Formula & Space group & Case & Theory & Result \\
\hline
monoclinic platinum triiodide & C2/c, no. 15 & - & Boltzmann equation in r2SCAN+rVV10 & mean lattice thermal conductivity at 300 K by the Boltzmann equation in r2SCAN 0.72 W/(m K) \\
orthorhombic palladium(IV) oxide & Pnnm, no. 58 & temperature: 300 & Boltzmann equation in r2SCAN & mean lattice thermal conductivity at 300 K by the Boltzmann equation in r2SCAN 98.12 W/(m K) \\
tetragonal TiCu$_2$K$_2$S$_4$ & P4$_2$/mcm, no. 132 & - & Boltzmann equation in r2SCAN & mean lattice thermal conductivity at 300 K by the Boltzmann equation in r2SCAN 1.85 W/(m K) \\
trigonal samarium oxysulfide & P-3m1, no. 164 & temperature: 300 & Boltzmann equation in r2SCAN & mean lattice thermal conductivity at 300 K by the Boltzmann equation in r2SCAN 14.52 W/(m K); lattice thermal conductivity in r2SCAN at 300 K in the worst direction 11.36 W/(m K); ratio of the lattice thermal conductivity in r2SCAN at 300 K in the best direction to that in the worst 1.4; mean width of the phonons, as a share of their frequency, in r2SCAN at 300 K 1.1 %; share of the lattice thermal conductivity that is tunnelling between modes at 300 K by the Boltzmann equation in r2SCAN 1 % \\
trigonal Sm$_2$O$_2$Se & P-3m1, no. 164 & temperature: 300 & Boltzmann equation in r2SCAN & mean lattice thermal conductivity at 300 K by the Boltzmann equation in r2SCAN 13.49 W/(m K); lattice thermal conductivity in r2SCAN at 300 K in the worst direction 9.80 W/(m K); ratio of the lattice thermal conductivity in r2SCAN at 300 K in the best direction to that in the worst 1.6; mean width of the phonons, as a share of their frequency, in r2SCAN at 300 K 1.2 %; share of the lattice thermal conductivity that is tunnelling between modes at 300 K by the Boltzmann equation in r2SCAN 1 % \\
trigonal AlCoCu$_2$O$_4$ & P-3m1, no. 164 & temperature: 300, grain: 20 & Boltzmann equation in r2SCAN & mean lattice thermal conductivity at 300 K by the Boltzmann equation in r2SCAN 78.59 W/(m K); lattice thermal conductivity in r2SCAN at 300 K in grains of 20 nm 15.9 W/(m K) \\
Zn2Pt3O8 & P2/m & temperature: 300 & Boltzmann equation in r2SCAN & mean lattice thermal conductivity at 300 K by the Boltzmann equation in r2SCAN 24.69 W/(m K); share of the lattice thermal conductivity that is tunnelling between modes at 300 K by the Boltzmann equation in r2SCAN 1 % \\
AlZrF7 & Cmme & temperature: 300 & Boltzmann equation in r2SCAN & mean lattice thermal conductivity at 300 K by the Boltzmann equation in r2SCAN 5.89 W/(m K) \\